At the DFT (r2SCAN) level, In_Sn in KLiSnN2 (potassium lithium tin nitride) (P-4m2) (16.7% In doping) (remark: doubtful: two programs disagree under PBEsol) shows a calculated widest gap near the Fermi level of 0.581 eV.
According to LDA+U, trigonal ordered Cd$_{0.75}$Zn$_{0.25}$S (P3m1, trigonal) (under -2.4% of biaxial strain in the (0001) plane (on the ordered crystal's own axes)) has a calculated widest gap near the Fermi level of 0.972 eV and a calculated gap between filled and empty levels of 0.972 eV.
According to PBE0, a C-for-N substitution (next to 3 Al and 1 Sc) in hexagonal Al$_2$ScN$_3$ (P6$_3$mc, hexagonal) (4.17% C) (remark: doubtful) has a calculated widest gap near the Fermi level of 2.558 eV.
According to PBE+D3(BJ), Cl substituting for Br in Te6O11Br2 (Cmcm) (1 in 4) has a calculated widest gap near the Fermi level of 2.751 eV and a calculated gap between filled and empty levels of 2.751 eV.